First-principles data

Within DFT-r2SCAN, a Ba3ScSb3(001) slab (space group P21/c) (remark: on (001), with the saddle 0.55 eV below the gas) is found to have a barrier to splitting gaseous H2O in r2SCAN of 0.00 eV.